an O vacancy with added H near the interface of amorphous HfO2 on amorphous InGa3Zn2O8, 0.7 Å into the amorphous InGa3Zn2O8 from interface 1 / TASK (remark: one site in one model; a metastable level in HSE06; the passivant doesn't stay bonded at the defect; the same calculation in HSE06 missed its lab check) / transition level above valence band of amorphous InGa3Zn2O8 (+2/+1) 1.18 eV
H interstitial near the amorphous Al2O3/amorphous InGa3Zn2O8 interface, 0.6 Å into the amorphous Al2O3 from interface 1, bonded to 1 O at charge +1, bonded to 2 O at charge -1 / hybrid DFT (HSE06) (remark: one site in one model; one charge is only metastable; the H stays a proton, with its electrons on the stack's own atoms; this method missed its lab check) / transition level above valence band of amorphous InGa3Zn2O8 (+1/0) 5.21 eV / transition level below conduction band of amorphous InGa3Zn2O8 (+1/0) -2.35 eV / transition level above valence band of amorphous Al2O3 (+1/0) 4.93 eV / transition level below conduction band of amorphous Al2O3 (+1/0) 0.50 eV / transition level above valence band of amorphous InGa3Zn2O8 (+1/-1) 3.61 eV / transition level below conduction band of amorphous InGa3Zn2O8 (+1/-1) -0.75 eV